formula & symmetry & case & functional & result & experiment \\
\hline
ZrSeTe & - & atomically thin sheet & r²SCAN & average two-dimensional elastic modulus E2D 61.32 N/m & - \\
In5SbSe9 & - & atomically thin sheet & GGA-PBEsol & ΔHf -0.44 eV per atom & - \\
cubic KZnF3 & - & -2% uniaxial strain along [001] & PBE+D3 & electron band mass 0.82 m₀ & - \\
2H-GaSb & - & - & DFT-LDA & ΔHf -0.11 eV per atom & GaSb (ZnS type, F-43m): formation enthalpy = -41.7 kJ/mol (298 K) \\
TlScF4 & P4/mmm & +2% uniaxial strain along [001] & PET-MAD-S 1.6 (machine-learned potential) & atomic volume 18.1 Å3/atom & - \\
Mg5Zn3O8 & R3m & -2.25% biaxial strain in the (0001) plane & rigid-ion Morse (force field) & atomic volume 9.1 Å3/atom & - \\
LaAuAl3 & I4mm & - & GGA-PBE & ΔHf -0.67 eV per atom & - \\
Cd7S6Se & R3m & -1.5% biaxial strain in the (0001) plane & GGA-PBE & atomic volume 26.1 Å3/atom & - \\